LAK with a full core hole on r²SCAN geometries run on amorphous In-Ga oxide (In:Ga = 1:2), O atom (neighbours Ga at 1.88 Å (which has 5 O), Ga at 2.01 Å (6 O), In at 2.17 Å (6 O), In at 2.34 Å (6 O); 2.69 Å from the defect) at an O vacancy (charge +2; the missing O was bonded to 1 In and 2 Ga; nearest metals Ga at 2.1 Å, In at 2.1 Å, Ga at 2.2 Å, Ga at 2.6 Å and Ga at 3.4 Å) (remark: such values missed their lab check; a learned potential made the glass) finished: shift of the onset of the O K-edge absorption (relative to the same atom without the defect) = -0.02 eV, shift of the centroid of the O K-edge absorption (relative to the same atom without the defect) = -0.36 eV
binary-encounter-Bethe (BEB) theory on G0W0 levels//ωB97X-D3(BJ) run on gaseous AlF3(NHMe2), name: (dimethylamine)trifluoroaluminium (remark: not checked against measurements) finished: electron-impact ionization rate coefficient (Maxwellian electrons, kT = 2 eV) = 6.2e-17 m³/s, electron-impact ionization rate coefficient (Maxwellian electrons, kT = 3 eV) = 9.1e-16 m³/s, electron-impact ionization rate coefficient (Maxwellian electrons, kT = 5 eV) = 9.3e-15 m³/s, electron-impact ionization rate coefficient (Maxwellian electrons, kT = 10 eV) = 6.7e-14 m³/s
harmonic transition-state theory on r²SCAN+rVV10//rev-vdW-DF2 run on CH3CH2OH* → CH3CH2O* + H* on Ru(0001) with 1.3 2,3-dimethylbutadiene molecules per nm² preadsorbed, 1.59 nm² cell, dmbd: 2,3-dimethylbutadiene (remark: the same calculation in rev-vdW-DF2 missed its lab check on clean surfaces' barriers; any barrier to entering the layer is left out) finished: log10 of the reaction probability per collision from the gas (300 °C, if the layer doesn't block it) = -0.7
ωB97M-V//r²SCAN+rVV10 run on GaMe3 adsorbed on bare GaSb(110), coverage 0.63 per nm², reacted: split into GaC2H6 (on Sb) and CH3 (on Ga), 1 Ga-C bond opened (remark: the same calculation in r2SCAN+rVV10 missed its lab check; other products may be lower) finished: reactive adsorption energy from the gas (negative if exothermic) = -1.35 eV
r²SCAN + Kubo-Greenwood on PBEsol geometries run on NiSi [Pnma], randomly placed Cu atoms on Ni sites, 3.1 per 100 lattice sites, or 6% of the Ni sites, atoms at rest, averaged over directions (remark: the extrapolation to zero broadening is over 20% unsure; may be somewhat high, as the method gives the perfect crystal a resistivity too) finished: residual resistivity = 5.8 μΩ cm, residual resistivity per defect concentration = 1.9 μΩ cm per % of sites
DD-PBE0 on HSE06 geometries run on baddeleyite (zirconium oxide), nitrogen–aluminum complex (NO–AlZr), charge -1, spin 1/2, on the O site with 3 Zr at a mean 2.09 Å, about C1 symmetry, nucleus: O with 3 Zr at 2.05 to 2.16 Å, 2.82 Å from the atom with the most spin (remark: this charge is never the stable one) finished: isotropic ¹⁷O hyperfine coupling a = -10.5 MHz, axial ¹⁷O hyperfine coupling b (A∥ = a + 2b) = -5.15 MHz, quadrupole coupling eQVzz/h of ¹⁷O = 0.71 MHz, net spin on the atom (in its Voronoi cell) = 0.031 electrons
r²SCAN ΔSCF on r²SCAN+rVV10 geometries run on (-111)-oriented monoclinic HfO2 after surface hydroxylation (2.3 × 10¹⁴ terminal and 2.3 × 10¹⁴ bridging OH groups/cm²), C atom (bonded to H, 2 C and Ru; one of 4 alike) of intact adsorbed tricarbonyl(1,3-cyclohexadiene)ruthenium, adsorbed at a surface density of 0.76 × 10¹⁴ per cm² (remark: not checked against measurements) finished: core-level C 1s binding-energy shift (relative to C bonded to H, 2 C and Ru in gaseous Ru(chd)(CO)3, a mean over 4 such atoms) = -0.57 eV, initial-state part of the C 1s shift (relative to C bonded to H, 2 C and Ru in gaseous Ru(chd)(CO)3, a mean over 4 such atoms) = 0.43 eV, final-state (screening) part of the C 1s shift (relative to C bonded to H, 2 C and Ru in gaseous Ru(chd)(CO)3, a mean over 4 such atoms) = -1.00 eV
HSE06 on r²SCAN geometries run on amorphous indium gallium zinc oxide with an atomic ratio of In:Ga:Zn = 4:1:1, In atom (bonded to 6 O; 2.67 Å from the defect) at interstitial H (charge -1; as a hydroxyl; nearest metals In at 2.5 Å, In at 2.7 Å, In at 2.8 Å, In at 3.2 Å and In at 3.3 Å) (remark: such values missed their lab check, which had only other elements; a learned potential made the glass; metals trap two of the electrons, and in HSE06 such forms are almost never as stable as charge +1; includes a lasting rearrangement of the glass) finished: quadrupole coupling C_Q of ¹¹⁵In = 105 MHz
PBEsol on r²SCAN geometries run on substitutional germanium on an titanium site in a-Ti35Al15N50, site-averaged (remark: not checked against measurements; a learned potential made the glass; some hops don't start from their lowest state; sites were chosen for an easy hop of the host's atom) finished: barrier to hop into a neighbouring Ti vacancy = 0.41 eV
r²SCAN+rVV10 run on (0001) surface of β-Si3N4 bearing 6.0 NH2 and 6.0 NH per square nanometer, loss peak (mostly the C-C stretch of CH3 bonded to C) in the infrared difference spectrum (after less before, reacting groups only, field normal to the surface, 20 cm-1 line width) of the step N-Hf(NH2)(NEtMe)2* + NH3 → N-Hf(NH2)2(NEtMe)* + HNEtMe (earlier: Hf(NEtMe)4 binds at N-H and loses NEtMe as HNEtMe, then NH3 replaces the grafted group's NEtMe with NH2, releasing HNEtMe), computational cell 1.5 nm² in area (remark: not checked against measurements; the product may have lower forms) finished: infrared intensity lost (per cell, as that of one line of the same height) = 4.0 km/mol
rev-vdW-DF2 run on (101) surface of α-cristobalite SiO2 with 4.9 Q³ silanols/nm², band of the rock of CH3 bonded to C (mixed with the C-O stretch of O bonded to C and Hf; the 2nd highest in wavenumber of 5 such; 2 modes per cell) at the reacting site after the step O-H* + Hf(OiPr)4 → O-Hf(OiPr)3* + iPrOH, computational cell 1.6 nm² in area (remark: not checked against measurements; the product may have lower forms) finished: infrared intensity (per cell, field normal to the surface) = 5.7 km/mol
r²SCAN+rVV10 run on 2H-phase MoS2 (P63/mmc) with 2.08% Si-for-S substitution (dopant concentration 7.7×10²⁰ cm⁻³), layered crystal in bulk form, ordered neutral dopants, lattice vectors from the r2SCAN+rVV10-relaxed undoped crystal (remark: not checked against measurements) finished: mean linear lattice strain if the cell were freed = -0.156 %, lattice strain along c if the cell were freed = -1.013 %, lattice strain perpendicular to c if the cell were freed = 0.273 %, linear lattice strain per dopant density = -2.03 Å³, calculated change in the band gap from the dopants' lattice strain alone = -0.059 eV